{"formula": "a-InGaZnO4", "case": "O atom (bonded to 1 In, 1 Ga and 1 Zn; 1.81 Å from the defect) at interstitial H (charge -1; as a hydroxyl; nearest metals Ga at 2.6 Å, Zn at 2.6 Å, Zn at 2.7 Å, In at 3.0 Å and Ga at 3.2 Å)", "xc": "LAK on r2SCAN geometries", "remark": "such values missed their lab check; a learned potential made the glass; it may ionize in a larger cell; metals trap two of the electrons, and in HSE06 such forms are almost never as stable as charge +1; includes a lasting rearrangement of the glass", "quadrupole coupling C_Q of ¹⁷O [MHz]": 3.79}